DFT results

[DFT-HSE06] h-BN, C substituting for B, μ_i = μ_i(pure element) for every species (remark: not checked against measurements): defect formation enthalpy with the Fermi energy at midgap = 3.72 eV, favoured charge state with the Fermi energy at the middle of the band gap = 1 e, defect formation energy at the valence band maximum (q = +1) = 0.96 eV, defect formation energy at the valence band maximum (q = 0) = 4.47 eV, defect formation energy at the valence band maximum (q = -1) = 9.86 eV